Simulation summary

hydroxylated monoclinic HfO2(-111), with 2.3 terminal OH, 2.3 bridging OH and 2.3 H2O per nm², reaction O-H* + AlMe2(OiPr) → O-AlMe(OiPr)* + CH4 (first ligand exchange), 1.31 nm² cell
functional: r²SCAN+rVV10
remark: this method missed its lab check on barriers; other bonds change too
Ea (relative to the adsorbed state): 0.65 eV

hexagonal GeO2, N substitutional on O paired with an Al substitutional on Ge (N_O–Al_Ge), charge +1, spin 1/2, about C1 symmetry, nucleus: N with 1 O at 1.33 Å, 1 Ge at 1.92 Å and 1 Al at 1.94 Å, part of the defect and with the most spin
functional: PBEsol on HSE06 geometries
¹⁴N isotropic hyperfine coupling constant: 25.5 MHz
nitrogen-14 anisotropic hyperfine parameter (A∥ − a)/2: 31.7 MHz
e²Qq/h (¹⁴N): 4.67 MHz
N↑ − N↓ in the atom's Voronoi cell: 0.614 electrons

(0001)-oriented α-Al2O3 with a hydroxylated surface (15.3 bridging OH sites/nm²), band of the O-H stretch of hydrogen-bonded OH bonded to two Al (one mode per cell) at the reacting site before the step O-H* + Si(nPr)Cl3 → O-Si(nPr)Cl2* + HCl, A_cell = 1.4 nm²
functional: rev-vdW-DF2
remark: such values missed their lab check in r2SCAN+rVV10
ω_harm: 3429 cm^-1

SiMe4 adsorbed on bare β-Si3N4(0001), coverage 0.67 per nm², reacted: split into SiC4H9 (on Si) and 3 × H (on N), 3 C-H bonds opened
functional: HSE06-D3//r²SCAN+rVV10
remark: not checked against measurements; the surface is metastable, as it has a lower form; other products may be lower
ΔE_ads, reactive, from the gas phase (exothermic < 0): -8.12 eV

(110) surface of tungsten with a 2×1 superstructure of oxygen in threefold hollows at half-monolayer coverage, surface W atom (bonded to 2 O and 10 W, and to O of the adsorbate; 1.1 Å below the adsorbate-free surface's top heavy atom; one of 2 alike) beside reacted MoO2Cl2 (split into ClMoO2 (on W) and Cl (on W)), adsorbed at an areal density of 0.88/nm²
functional: PBEsol ΔSCF on r²SCAN+rVV10 geometries
remark: its lab check passed, but had no case like this; other products may be lower
W 4f7/2 core-level binding energy relative to EF (calibrated against one experimental peak): 31.90 eV
W 4f7/2 binding energy shift relative to the substrate peak: 0.51 eV

oxygen diffusion along the (001) Σ5 twist boundary in fcc Ir
functional: RPBE
remark: the same calculation in r2SCAN missed its lab check
O interstitial migration barrier along [310]: 1.42 eV
O interstitial migration barrier along [-130]: 1.42 eV

wurtzite AlN co-doped with Zn (16.7% of cation sites) and Ti (16.7% of cation sites), (0001)-oriented film at +1% epitaxial strain, biaxial, one Al32Zn8Ti8N48 special quasirandom structure, uniform switching through the hexagonal layered (h-BN-type) phase
functional: DFT-LDA
remark: the same calculation in r2SCAN+rVV10 missed its lab check; real films switch at far lower fields
ideal coercive field from the steepest point of the switching energy profile, forward: 21.9 MV/cm
backward intrinsic coercive field (maximum-slope estimate from the switching path): 21.2 MV/cm

CaF2 (Fm-3m), Cr in an interstitial position (Cr_i)
functional: HSE06 hybrid DFT
remark: a lower state may be missing; less sure for a partly filled d or f shell; the host's gap may be too narrow; this method missed its lab check
(2+/3+) triple donor level above the valence band: 3.26 eV
(2+/3+) triple donor level below the conduction band: 6.18 eV
(+/2+) double donor level above the valence band: 5.93 eV
(+/2+) double donor level below the conduction band: 3.52 eV
(-/+) transition level above the valence band: 8.37 eV
(-/+) transition level below the conduction band: 1.08 eV

C-type Sc2O3, Sc vacancy (V_Sc), scandium site having 6 oxygen neighbours, mean distance 2.12 Å, excess of spin-up over spin-down worth 0 μB at charge +1 and 1 μB at charge 0
functional: HISS
remark: the spin is unsure; may be a broken-symmetry spin state; such values missed their lab check
vertical transition energy for radiative electron capture, initial charge state +1: 3.72 eV
E_abs for electron photoemission to the conduction band from q = 0 (vertical): 6.52 eV
Eem^vert (h⁺ capture, initial q = 0): 0.14 eV
vertical excitation energy from the VBM to the defect level, initial charge state +1: 2.93 eV

monoclinic ZrO2 (P21/c), Pt substitutional on Zr (Pt_Zr), charge -1, spin 1/2, about C1 symmetry, nucleus: Zr with 7 O at 1.99 to 2.32 Å, 3.97 Å from the atom with the most spin
functional: r²SCAN on HSE06 geometries
remark: this charge is never the stable one
N↑ − N↓ in the atom's Voronoi cell: 0.018 electrons

the gas-phase silylation WH2Cp2 + SiHCl3 → WH(SiCl3)Cp2 + H2
functional: ωB97X-D3(BJ)
first reactant's reacting W–H bond length: 1.70 Å
Mayer bond order of the first reactant's reacting tungsten–hydrogen bond: 0.90
Hirshfeld partial charge on the W atom of the first reactant: 0.17 e
r(H-Si) for the reacting bond of reactant 2: 1.47 Å
H–Si Mayer bond order in the second reactant (reacting bond): 0.94

α-cristobalite SiO2(101) with a single-silanol density of 4.9 nm⁻², band of the bend of OH bonded to Si (mixed with the Si-O stretch of OH bonded to Si; motion of the slab's own bonds; the higher in wavenumber of 2 such; one mode per cell) at the reacting site before the step O-MoOCl3* + NH3 → O-MoOCl2(NH2)* + HCl (earlier: MoOCl4 binds at O-H and loses Cl as HCl), A_cell = 1.6 nm²
functional: DFT (PBEsol)
remark: not checked against measurements
surface-normal component of the infrared intensity per cell: 120 km/mol

Ge-N cleavage by aqueous HF2⁻ etchant on surface-oxidized Ge nitride (surface cluster model GeF3-NH2), plus 3 explicit H2O, etchant conc. 1 M, proceeding associatively
functional: PBE0-D3(BJ)/SMD//B3LYP-D4
remark: this method missed its lab check; another path, with a much lower barrier, may be taken instead
Gibbs energy of activation at 25 °C taken as the largest increase from the reactants or any preceding minimum: 68.5 kJ mol⁻¹
base-10 logarithm of the per-bond Eyring rate in s⁻¹ at 25 °C and an etchant concentration of 1 mol L⁻¹: 0.8

Si-Si + Cl complex at a regular bond near the nitrided SiO2/Si(001) interface, distance from interface 1 into the Si: 1.2 Å
functional: HSE06 hybrid DFT
remark: one site in one model; the defect moves or rebonds away from this site
total spin moment in charge state 0: 1 μ_B
d(Cl–Si), shortest bond of the Cl atom, q = 0: 2.149 Å
IAO atomic charge of Cl for the defect in charge state 0: -0.32 e
largest atomic Hirshfeld spin population, on Si, charge state 0: 0.42 μ_B

interstitial H near the interface of Al2SiO5 on GaN(0001), 2.8 Å into the amorphous Al2SiO5 from interface 2, the N face, (000-1), of GaN against Al2SiO5, bonded to 1 O at charge +1, bonded to 1 Al at charge -1
functional: TASK
remark: one site in one model; its depth differs with its charge; the same calculation in HSE06 missed its lab check
thermodynamic charge-state transition energy (+1/-1) from the valence band top of GaN: 2.84 eV

orthorhombic antipolar HfO2 (space group No. 61, Pbca) containing tin on 6.25% of its cation sites, Hf30Sn2O64 SQS supercell, one configuration, matched to the polar phase's (111) plane at -2% biaxial strain, own lowest-energy orientation
functional: r²SCAN+rVV10
remark: not checked against measurements
theoretical VBM–CBM gap (counting any defect levels): 4.7 eV

one hafnium atom incorporated substitutionally on the silicon sublattice of TiSi2 (C54 phase) 0.5 Å below the Si/Ti-terminated (131) surface, axis convention a < b < c, Hf relaxes away from the substitutional site
functional: r²SCAN+rVV10 on rescaled rev-vdW-DF2 geometries
remark: the same calculation in rev-vdW-DF2 missed its lab check on pure metals
ΔE_sub (Hf from Hf(s), Si to Si(s)): 0.01 eV
segregation energy E_seg with respect to the same type of site at a depth of 4.6 Å (negative if this site is favoured): -1.25 eV

diamond (C), substitutional W (W_C), net charge +2, off-centre W in the optimised geometry
functional: r2SCAN meta-GGA
on-site force constant of W along the softest direction: 34.5 eV/Å²
W self-force constant in the principal direction of intermediate stiffness: 79.7 eV/Å²
on-site spring constant k_max of tungsten in the direction of greatest stiffness: 79.7 eV/Å²

Rh atom inserted into amorphous SrTiO3, averaged over the lowest-energy site in each cell
functional: r2SCAN meta-GGA
remark: not checked against measurements; a learned potential made the glass
(2+/3+) triple donor level above the valence band: 1.25 eV
(+/2+) double donor level above the valence band: 1.51 eV
(-/+) transition level above the valence band: 2.73 eV

amorphous In2O3 (a-In2O3), O atom (bonded to 3 In at 2.04 to 2.13 Å), melt-quench model no. 7, without defects
functional: r2SCAN meta-GGA
remark: such values missed their lab check; a learned potential made the glass
¹⁷O quadrupolar coupling constant C_Q: 5.15 MHz
quadrupolar asymmetry parameter ηQ: 0.65

decomposition of surface-bound HCOOH to surface-bound CHOH and O on Ru(10-15) with 5.9 coadsorbed C2H5 per nm², lateral cell area: 1.35 nm²
functional: RPBE//rev-vdW-DF2
remark: the layer rearranges into a higher form than its reference, and a lower one may exist; the layer has a lower arrangement that the search missed; the search may have missed a lower arrangement of the layer; the reactant is unbound in this method, so this means little
energy barrier for the surface reaction from the adsorbed initial state: 1.21 eV

layered hexagonal (held flat) GaN with Ca on 33.3% of the cation sites and Nb on 16.7% of the cation sites, stress-free, one quasi-random Ga24Ca16Nb8N48 cell
functional: r2SCAN meta-GGA
remark: not checked against measurements
ΔE vs. wurtzite (B4): 126.9 meV per formula unit

gas-phase ion-pair formation e⁻ + SiCl3(OtBu) → SiCl3⁻ + OtBu⁺ (rearranged) + e⁻
functional: CCSD(T)//ωB97X-D3(BJ)
remark: not checked against measurements
thermochemical reaction threshold ΔE(0 K): 8.22 eV

bare Ni(111), surface Ni atom (bonded to 9 Ni, and to C and Mo of the adsorbate; 0.1 Å above the adsorbate-free surface's top heavy atom; one of 2 alike) beside reacted Mo(CO)6 (split into C5MoO5 (on Ni) and CO (on Ni)), coverage 1.20 per nm²
functional: r²SCAN+rVV10
remark: other products may be lower
smallest bond length d(Ni–Ni): 2.42 Å
upper end of the Ni–Ni bond-length range: 2.50 Å
Ni–C bond length to the adsorbate: 2.37 Å
Ni–Mo bond length to the adsorbate: 2.71 Å